## Ba<sub>2</sub>OI<sub>2</sub> (space group No. 72)
DFT-r2SCAN results
bulk modulus: 25 GPa

## MgGeBi2 (space group I-42d)
r2SCAN+rVV10 results
bulk modulus: 39 GPa